Simulation summary

InZr3N4 (Pm-3m, cubic) by PBE -> formation enthalpy -1.09 eV/atom
Cr4OSe3Cl4 (Pmm2, orthorhombic) by PBE -> maximum atom-resolved spin moment 3.467 μ_B
TlYOSe (Pmm2, orthorhombic), (010) plane strained biaxially by +1.6% by B3LYP -> calculated VBM–CBM gap 1.63 eV
Sn3TiS8 (R-3m, rhombohedral), (0001) plane strained biaxially by +2.25% by PBEsol -> strain energy per atom 5.519 meV per atom, mean in-plane stress σ∥ (positive = tensile) 1.781 GPa
MgZnO2 (R-3m), +1% uniaxial strain along [0001] by PBEsol -> average volume per atom 9.6 Å3/atom
copper (Fm-3m, cubic), ε_biax = +3% in the (110) plane, all other strains zero by GFN1-xTB (tight binding) -> strain energy per atom 11.07 meV per atom, mean in-plane stress σ∥ (positive = tensile) 3.931 GPa
silica (P6_222, hexagonal) by Vashishta (force field) -> lowest zone-center optical phonon frequency (negative if imaginary) -101.2 cm^-1
NaMgF3 (Pnma), +4.5% uniaxial strain along [100], other dimensions held by PBEsol -> me* 0.53 m₀